First-principles data

Cu1 Ga2 N4 Si1 [P-6m2], biaxial ε_∥ = +0.75%, (0001) plane / MACE-MPA-0 (machine-learned potential) / energy relative to the unstrained cell 1.621 meV/atom / mean in-plane stress, positive in tension 3.215 GPa
C1 N1 Nb1 Ta1 [P4/mmm], biaxial ε_∥ = -2.4%, (100) plane / PET-MAD-S 1.6 (machine-learned potential) / energy relative to the unstrained cell 16.65 meV/atom / mean in-plane stress, positive in tension -10.74 GPa
Al1 In1 Mn1 [Fmmm], -2.4% equibiaxial strain in (010), other strain components zero / PET-OMat-S (machine-learned potential) / energy relative to the unstrained cell 14.47 meV/atom / mean in-plane stress, positive in tension -4.864 GPa
3R-MoSSe [R3m], under uniaxial strain of -1% in the [11-20] direction / MACE-MPA-0+D3(BJ) (machine-learned potential) / energy relative to the unstrained cell 1.388 meV/atom / uniaxial stress, positive in tension -2.396 GPa
As2 B3 P1 [Imm2], biaxial ε_∥ = +2.4%, (100) plane / PET-MAD-S 1.6 (machine-learned potential) / energy relative to the unstrained cell 16.11 meV/atom / mean in-plane stress, positive in tension 7.950 GPa
C1 Nb2 [P-3m1], under uniaxial strain of +0.75% in the [11-20] direction / PET-OMAD-S (machine-learned potential) / energy relative to the unstrained cell -0.383 meV/atom / uniaxial stress, positive in tension -0.191 GPa
Al1 As1 In1 P1 [P3m1], biaxial ε_∥ = +1%, (0001) plane / DFT-PBEsol / energy relative to the unstrained cell 2.179 meV/atom / mean in-plane stress, positive in tension 1.452 GPa
C4 Ge1 Si4 Sn1 [P3m1], biaxial ε_∥ = +1.5%, (0001) plane / rev-vdW-DF2 / energy relative to the unstrained cell 7.632 meV/atom / mean in-plane stress, positive in tension 5.877 GPa
ZrGeO4 [I41/a], +2.25% uniaxial strain along [001], other dimensions held / DFT-PBEsol / energy relative to the unstrained cell 4.504 meV/atom / uniaxial stress, positive in tension 6.518 GPa
gray antimony (Sb), under uniaxial strain of -2.25% in the [1-100] direction / DFT-PBE / energy relative to the unstrained cell 3.177 meV/atom / uniaxial stress, positive in tension -1.351 GPa
CuPt-ordered Ga2AsSb [R3m], -2.25% biaxial strain in the (0001) plane / DFT-PBEsol / energy relative to the unstrained cell 11.54 meV/atom / mean in-plane stress, positive in tension -3.215 GPa
Ba2 O6 Sn1 Ti1 [P4/mmm], biaxial ε_∥ = +2%, (001) plane / PET-OMAD-S (machine-learned potential) / energy relative to the unstrained cell 9.843 meV/atom / mean in-plane stress, positive in tension 5.697 GPa
B2 CoAl [Pm-3m], +2.25% uniaxial strain along [001], other dimensions held / PET-MAD-S 1.6 (machine-learned potential) / energy relative to the unstrained cell 5.139 meV/atom / uniaxial stress, positive in tension 6.338 GPa
Co2Pd [P-3m1], +1.5% biaxial strain in the (0001) plane / MACE-MPA-0 (machine-learned potential) / energy relative to the unstrained cell 6.556 meV/atom / mean in-plane stress, positive in tension 5.299 GPa
ordered MgSe0.75Te0.25 [P3m1], uniaxial ε_[1-100] = +1.6%, ε_⊥ = 0 / PET-MAD-S 1.6 (machine-learned potential) / energy relative to the unstrained cell 1.474 meV/atom / uniaxial stress, positive in tension 1.047 GPa
Al1 Cu1 Ru2 [Pmn2_1], biaxial ε_∥ = +1.5%, (001) plane / PET-OMAD-S (machine-learned potential) / energy relative to the unstrained cell 5.005 meV/atom / mean in-plane stress, positive in tension 4.345 GPa
S1 Se1 Sn1, nanosheet, uniaxially strained in-plane by +1.5%, normal to a shortest lattice vector, remaining dimensions unchanged / CHGNet 0.3.0 (machine-learned potential) / energy relative to the unstrained cell 0.547 meV/atom / uniaxial stress, positive in tension 0.300 N/m
ordered W0.5Mo0.5S2 [P-6m2], biaxial ε_∥ = +0.75%, (0001) plane / optB88-vdW / energy relative to the unstrained cell 1.724 meV/atom / mean in-plane stress, positive in tension 1.976 GPa
ordered PbS0.5Se0.5 [R-3m], under uniaxial strain of +4.5% in the [0001] direction / MACE-MPA-0 (machine-learned potential) / energy relative to the unstrained cell 7.469 meV/atom / uniaxial stress, positive in tension 1.958 GPa
ordered Mg0.5Zn0.5O [C2/m], uniaxial ε_[001] = +2%, ε_⊥ = 0 / rigid-ion Morse (force field) / energy relative to the unstrained cell 3.597 meV/atom / uniaxial stress, positive in tension 6.077 GPa
ordered In0.25Al0.75N [Cm], under uniaxial strain of -0.5% in the [001] direction / PET-OMAD-S (machine-learned potential) / energy relative to the unstrained cell 0.215 meV/atom / uniaxial stress, positive in tension -1.198 GPa
Cd3 S3 Se2 Zn2 [Cm], [001]–[010] shear strain: +3.38% / PET-OMAD-S (machine-learned potential) / energy relative to the unstrained cell 1.502 meV/atom / shear stress 0.601 GPa
Co1 Rh1 [R-3m], under uniaxial strain of -1% in the [11-20] direction / CHGNet 0.3.0 (machine-learned potential) / energy relative to the unstrained cell 0.627 meV/atom / uniaxial stress, positive in tension -1.562 GPa
Ba1 O9 Sr2 Ti3 [P-3m1], biaxial ε_∥ = +0.5%, (0001) plane / SevenNet-0 (machine-learned potential) / energy relative to the unstrained cell 0.651 meV/atom / mean in-plane stress, positive in tension 1.646 GPa